r²SCAN gives Zn$_{2}$Ba$_{3}$As$_{4}$ (C2/m, no. 12) a mean distance from the As site to its first shell of neighbours of 2.569 Å.